{"compound": "one chlorine atom on suspended graphene containing a single carbon vacancy", "system": "at the top of the permeation barrier", "method": "r2SCAN+rVV10", "total spin magnetic moment [μ_B]": 1}
{"compound": "an O vacancy with added 2 H near the interface of nitrided SiO2 on the polar faces of 4H-SiC", "system": "0.9 Å into the amorphous SiO2 from interface 1, the Si face, (0001), of 4H-SiC against nitrided SiO2", "method": "HSE", "remark": "one site in one model; the passivant doesn't stay bonded at the defect", "net spin magnetic moment in charge state +3 [μ_B]": 1, "maximum on-site spin moment from Hirshfeld partitioning, on Si, charge state +3 [μ_B]": 0.26}
{"compound": "an O vacancy with added 2 H near the interface of amorphous SiO2 on amorphous InGaZnO4", "system": "0.7 Å into the amorphous InGaZnO4 from interface 2", "method": "HSE", "remark": "one site in one model", "net spin magnetic moment in charge state +2 [μ_B]": 0.00}
{"compound": "N vacancy close to the Si3N4/Al0.25Ga0.75N interface for the two polar orientations of Al0.25Ga0.75N", "system": "amorphous Si3N4 on Al0.25Ga0.75N(000-1) (N face), interface no. 2, 2.3 Å from the interface into the Si3N4, site with 3 Si nearest neighbours", "method": "HSE", "remark": "one site in one model", "net spin magnetic moment in charge state +3 [μ_B]": 0.00, "minimum silicon–silicon separation across the vacancy in the +3 charge state [Å]": 2.42}
{"compound": "an N vacancy near the interface of SiO2 on Si3N4", "system": "0.3 Å into the amorphous Si3N4 from interface 2, at a site bonded to 3 Si", "method": "HSE", "remark": "one site in one model", "net spin magnetic moment in charge state 0 [μ_B]": 1, "minimum silicon–silicon separation across the vacancy in the 0 charge state [Å]": 2.30, "maximum on-site spin moment from Hirshfeld partitioning, on Si, charge state 0 [μ_B]": 0.45}
{"compound": "vacancy of Mo in free-standing monolayer MoSSe (Janus 2H)", "method": "HSE", "remark": "such sites, shapes and spins missed their lab check", "net magnetic moment from spin at q = 0 [μ_B]": 0.0, "net magnetic moment from spin at q = -1 [μ_B]": 1}
{"compound": "free-standing 2H-WSe2 monolayer with Au at the Se site", "method": "HSE", "remark": "such sites, shapes and spins missed their lab check", "net magnetic moment from spin at q = +1 [μ_B]": 0.0, "shortest Au–W interatomic distance at charge +1 [Å]": 2.74, "q_Bader(Au), charge state +1 [e]": -0.25, "net magnetic moment from spin at q = 0 [μ_B]": 1, "shortest Au–W interatomic distance at charge 0 [Å]": 2.71, "q_Bader(Au), charge state 0 [e]": -0.30}
{"compound": "near-interfacial V_O defect containing 2 added H atoms, a-Al2O3 on a-InGaZnO4", "system": "d_int = 5.1 Å (in a-Al2O3, from interface #1)", "method": "HSE", "remark": "one site in one model; the passivant doesn't stay bonded at the defect", "net spin magnetic moment in charge state +4 [μ_B]": 0.00}
{"compound": "interface-adjacent H interstitial at the coherent Al0.25Ga0.75N/GaN(0001) heterointerface", "system": "5.2 Å into the Al0.25Ga0.75N from interface 2, the N face, (000-1), of GaN against Al0.25Ga0.75N, bonded to 1 Ga + 1 N at charge +1, bonded to 3 Ga at charge -1", "method": "HSE", "remark": "one site in one model", "net spin magnetic moment in charge state +1 [μ_B]": 0.00, "length of the shortest bond formed by the H atom, with N, charge state +1 [Å]": 1.005, "Q(H) from IAO analysis, charge state +1 [e]": 0.24}
{"compound": "Si dangling bond (backed by two N and one O) with added H near the interface of Si4O5N2 on Si(001)", "system": "d_int = 4.1 Å (in a-Si4O5N2, from interface #1)", "method": "HSE", "remark": "one site in one model", "net spin magnetic moment in charge state 0 [μ_B]": 0.00}
{"compound": "O vacancy in the vicinity of the a-InGa3Zn2O8/a-Al2O3 interface", "system": "d = 3.0 Å from interface 1 into a-Al2O3, local coordination 3 × Al", "method": "HSE", "remark": "one site in one model", "net spin magnetic moment in charge state +2 [μ_B]": 0.00, "minimum aluminum–aluminum separation across the vacancy in the +2 charge state [Å]": 3.20}
{"compound": "a Si vacancy with added H near the interface of HfO2/SiO2 on Si0.75Ge0.25(001) strained to Si", "system": "3.1 Å into the Si0.75Ge0.25 from interface 1, the upper (001) face of Si0.75Ge0.25 against SiO2", "method": "HSE", "remark": "one site in one model", "net spin magnetic moment in charge state -3 [μ_B]": 0.00, "length of the shortest bond formed by the H atom, with Si, charge state -3 [Å]": 1.489, "Q(H) from IAO analysis, charge state -3 [e]": -0.08}
{"compound": "substitutional defect Ge_Sn in an unsupported 1T-SnS2 sheet one monolayer thick", "method": "HSE", "remark": "such sites, shapes and spins missed their lab check", "net magnetic moment from spin at q = +2 [μ_B]": 0.0, "shortest Ge–S interatomic distance at charge +2 [Å]": 2.21, "q_Bader(Ge), charge state +2 [e]": 1.46, "net magnetic moment from spin at q = +1 [μ_B]": 1, "shortest Ge–S interatomic distance at charge +1 [Å]": 2.26, "q_Bader(Ge), charge state +1 [e]": 1.47}
{"compound": "V_O with added N near the a-HfO2/a-In2O3 interface", "system": "d_int = 0.0 Å (in a-HfO2, from interface #1)", "method": "HSE", "remark": "one site in one model", "net spin magnetic moment in charge state +4 [μ_B]": 1, "length of the shortest bond formed by the N atom, with O, charge state +4 [Å]": 1.295, "Q(N) from IAO analysis, charge state +4 [e]": 0.10, "maximum on-site spin moment from Hirshfeld partitioning, on N, charge state +4 [μ_B]": 0.48}
{"compound": "interstitial hydrogen near the interface between amorphous Al2O3 and the underlying amorphous In3GaZn2O8", "system": "site in a-In3GaZn2O8 at 0.5 Å from interface no. 1, bound to 1 O in the +1 state and to 1 In plus 1 Zn in the -1 state", "method": "HSE", "remark": "one site in one model; its depth differs with its charge", "net spin magnetic moment in charge state +1 [μ_B]": 0.00, "length of the shortest bond formed by the H atom, with O, charge state +1 [Å]": 0.968, "Q(H) from IAO analysis, charge state +1 [e]": 0.39}
{"compound": "a Si dangling bond (backed by two Si and one O) near the interface of Al2O3 on Si(001)", "system": "0.6 Å into the Si from interface 2, the lower (001) face of Si against Al2O3", "method": "HSE", "remark": "one site in one model", "net spin magnetic moment in charge state 0 [μ_B]": 1, "length of the shortest bond formed by the Si atom, with O, charge state 0 [Å]": 1.659, "Q(Si) from IAO analysis, charge state 0 [e]": 0.51, "maximum on-site spin moment from Hirshfeld partitioning, on Si, charge state 0 [μ_B]": 0.54}